DFT results

At the r2SCAN+rVV10 level, a film of Yb(111) [Fm$\bar{3}$m] on NbC(100) [Fm$\bar{3}$m] shows a separation work of 2.27 J/m^2, a shortest distance across the interface of 2.45 angstrom and a work function difference (Yb minus NbC) of -0.827 eV. According to r2SCAN+rVV10, P63/mmc SrCuAs(0001) on R-3m LaCuO2(01-12) has a separation work of 0.628 J/m^2, a shortest distance across the interface of 2.38 angstrom and an interfacial dipole of -0.339 eV. According to r2SCAN+rVV10, a film of BiTi$_{8}$O$_{7}$(010) [Cmmm] on Mo(111) [Im$\bar{3}$m] has a separation work of 2.72 J/m^2, a shortest distance across the interface of 2.17 angstrom and a work function difference (BiTi$_{8}$O$_{7}$ minus Mo) of -0.809 eV. At the r2SCAN+rVV10 level, P-3m1 MgI2(01-11) on F-43m GaAs(100), fit 4 shows a separation work of 0.325 J/m^2, a shortest distance across the interface of 2.61 angstrom and an interfacial dipole of 0.192 eV.